NiFeSb6 (C2/m) was studied in r2SCAN, where its density of states at the Fermi level with spin-orbit coupling equals 0.004 per eV per atom. Al3NiZr3Ge2 (P-62m) was studied in r2SCAN, where its B0 equals 132 GPa. Within r²SCAN with spin–orbit coupling, RaAtF (P4/nmm) is found to have a spin splitting ΔEVB of 0.00 meV, a VB spin-splitting coefficient α of 0.00 eV Å, a CB spin splitting of 0.00 meV and a linear spin-splitting coefficient of the conduction band of 0.00 eV Å. Within r²SCAN shifted to the HSE06 gap, IrRbSbO6 (P312) is found to have a RI at 589 nm (polarization ⊥ c) of 2.80 and a refractive index at 589 nm for light polarized along c of 2.08. AgPd4Ca (F-43m) was studied in r2SCAN, where its mean Bader charge on calcium atoms equals 1.43 e, its mean Bader charge on palladium atoms equals -0.37 e and its mean Bader charge on silver atoms equals 0.04 e. CuScSn2Se5 (Cmc21) was studied in r²SCAN+rVV10, where its absolute value of the nuclear quadrupole coupling constant of scandium equals 1.38 MHz and its highest-frequency Sc NQR line equals 0.285 MHz. ZrVS4 (C2/m) was studied in r²SCAN+rVV10, where its Im ε_inter at ħω = 0.5 eV equals 17, its Im ε_inter at ħω = 0.75 eV equals 14, its Im ε_inter at ħω = 1 eV equals 3.4, its Im ε_inter at ħω = 1.25 eV equals 3.2, its Im ε_inter at ħω = 1.5 eV equals 5.0 and its Im ε_inter at ħω = 2 eV equals 9.2. PdRh2La2 (Immm) was studied in r2SCAN, where its nearest-neighbour Rh–Pd distance equals 2.75 Å and its nearest-neighbour La–Rh distance equals 2.82 Å. Within r²SCAN+rVV10, IrSrCsCl6 (P312) is found to have a volume per atom of 33.8 Å3/atom. Within r2SCAN, Ga3Mg7 (C2/m) is found to have a volume per atom of 20.0 Å3/atom. C8H24Cl2N2O (C2/c) was studied in r²SCAN+rVV10, where its average Bader volume of C equals 8.1 Å3, its average Bader volume of H equals 5.4 Å3, its average Bader volume of O equals 19.6 Å3, its average Bader volume of N equals 13.2 Å3 and its average Bader volume of Cl equals 34.5 Å3. Within r2SCAN, γ-ZrH (P42/mmc) is found to have a reflectance at 450 nm of 47 %, a reflectance at 550 nm of 46 %, a reflectance at 633 nm of 49 % and a reflectance at 650 nm of 50 %. AlGa2InO6 (C2/c) was studied in r2SCAN, where its electric field gradient Vzz at In equals 7.81 ×10²¹ V/m², its ηQ(In) equals 0.67, its absolute value of the nuclear quadrupole coupling constant of indium equals 146 MHz, its highest-frequency In NQR line equals 23.4 MHz, its electric field gradient Vzz at Ga equals -4.70 ×10²¹ V/m² and its ηQ(Ga) equals 0.31. Sn2AuCa3 (P4/mmm) was studied in r2SCAN, where its intraband plasma frequency equals 5.45 eV, its vF,rms equals 8.16 ×10⁵ m/s, its λ × ρ0 equals 15.2 ×10⁻¹⁶ Ω m², its minimum plasma energy ħω_p equals 3.06 eV, its maximum plasma frequency equals 6.32 eV and its resistivity–mean free path product along the best axis equals 11.8 ×10⁻¹⁶ Ω m². Within r2SCAN, Al5Ni2Sc (Immm) is found to have a real part of the dielectric function at 633 nm of -1.4 and an optical dielectric constant (imaginary part, 633 nm) of 32. chalcopyrite InCuTe2 was studied in r²SCAN+rVV10, where its first-order pressure coefficient of the electronic gap equals 65.7 meV/GPa, its theoretical bandgap volume deformation potential αV equals -3.42 eV, its theoretical direct band gap deformation potential ∂Eg,dir/∂ln V equals -3.42 eV and its bulk modulus equals 52.1 GPa. When InCuTe2 (I-42d) is measured, the bulk modulus is 45.4 GPa (chalcopyrite). TiCrSe4 (P2/m) was studied in r²SCAN+rVV10, where its nearest-neighbour Cr–Se distance equals 2.50 Å and its nearest-neighbour Ti–Se distance equals 2.52 Å. Within r2SCAN, Zr4N5 (I4/m) is found to have a B0 of 211 GPa. Within r2SCAN, ScMg2S3 (P-3m1) is found to have a free-carrier plasma energy without interband screening of 3.18 eV, a lowest of the three principal unscreened plasma energies of 1.16 eV, a ħω of the lowest plasmon of 1.50 eV, an interband absorption onset energy of 1.70 eV, an above-plasmon transparency window width of 0.19 eV and an αs (opaque sample) of 70 %. Zn16Cu7Hf6 (Fm-3m) was studied in r2SCAN, where its color coordinate L* equals 80, its CIE 1976 a* coordinate equals 1, its color parameter b* equals 0.00 and its CIE 1976 a,b chroma equals 1. Ba6Nb2O11 (P1) was studied in r2SCAN, where its mean Bader charge on barium atoms equals 1.56 e, its mean Bader charge on niobium atoms equals 2.77 e and its mean Bader charge on oxygen atoms equals -1.35 e. Within r²SCAN with spin–orbit coupling, Pt3Nb2S8 (Pbam) is found to have a spin splitting ΔEVB of 0.00 meV, a VB spin-splitting coefficient α of 0.00 eV Å, a CB spin splitting of 0.00 meV and a linear spin-splitting coefficient of the conduction band of 0.00 eV Å. Within r2SCAN, Ru2GeSi (P4/mmm) is found to have a ρλ figure of merit along the worst transport axis of 19.5 ×10⁻¹⁶ Ω m². Within r2SCAN, Ru2MgAs2 (I4/mmm) is found to have an elastic shear modulus of 39.3 GPa, an E-modulus of 108 GPa, a ν of 0.37, a ρ_calc of 7.36 g/cm^3, a bulk modulus of 136 GPa and a universal anisotropy of 3.1. Within r2SCAN, HfZnN2 (P3m1) is found to have an electric field gradient Vzz at Zn of -6.33 ×10²¹ V/m², a ηQ(Zn) of 0.00, an absolute value of the nuclear quadrupole coupling constant of zinc of 18.7 MHz, a highest-frequency Zn NQR line of 5.61 MHz, an electric field gradient Vzz at Hf of 17.7 ×10²¹ V/m² and a ηQ(Hf) of 0.00. Within r2SCAN, In5Mg6 (Cmmm) is found to have a color coordinate L* of 92, a CIE 1976 a* coordinate of -1, a color parameter b* of -1 and a CIE 1976 a,b chroma of 1. Within r²SCAN+U+rVV10, CuCaCl4 (P2_1/c) is found to have a nearest-neighbour Cu–Cl distance of 2.28 Å and a nearest-neighbour Ca–Cl distance of 2.71 Å. Within r²SCAN+rVV10, MgCuRbS2 (Cmme) is found to have an electron density-of-states effective mass of 0.48 mₑ, a conduction band effective density of states Nc at room temperature of 8.4e+18 cm^-3, an energy difference between the first and second conduction bands of 0.35 eV, a hole effective mass of 1.4 mₑ, a hole DOS effective mass of 3.2 mₑ and a valence-band effective DOS at room temperature of 1.4e+20 cm^-3. Within r2SCAN, PtNa2F6 (P4_2/mnm) is found to have a ΔEf of -2.30 eV atom⁻¹. Bi5SnCa2 (Cmmm) was studied in r²SCAN+rVV10, where its free-carrier plasma energy without interband screening equals 6.35 eV, its lowest of the three principal unscreened plasma energies equals 6.29 eV, its ħω of the lowest plasmon equals 13.32 eV, its plasmonic quality factor −ε1/ε2 at 633 nm equals 1.5, its αs (opaque sample) equals 21 % and its luminous transmittance of a 10 nm thick film equals 24 %. Within r2SCAN, the 193Ir nuclear gamma resonance (NGR) spectrum of Al2IrCo2FeMn2 (P-4m2) is found to have an iridium isomer shift referenced to metallic iridium of 0.42 mm/s. Within r2SCAN, GaMn4Ti (C2/m) is found to have a Fermi-level density of states of 0.74 per eV per atom.